compound, space group, case, functional, remark, isotropic ⁶⁷Zn hyperfine coupling a [MHz], axial ⁶⁷Zn hyperfine coupling b (A∥ = a + 2b) [MHz]
wurtzite ZnO, No. 186, "nearest-neighbor Li_{Zn}–Ag_{Zn} pair, charge 0, spin 1, about Cs symmetry, nucleus: Zn with 4 O at 1.92 to 2.01 Å, 3.34 Å from the atom with the most spin, mean of 2 alike", r2SCAN on HSE06 geometries, the isotropic part lacks core polarization, -5.04, -0.71